| Formula | Symmetry | Method | Mean atomic volume [Å3/atom] |
|---|---|---|---|
| HClO | R-3 | r2SCAN+D4 | 21.0 |
| Re2ThSi2 | I4/mmm | r²SCAN | 17.8 |
| BeK2Si5S12 | P1 | r2SCAN+rVV10 | 21.6 |
| NbTlO3 | Ima2 | r²SCAN | 15.3 |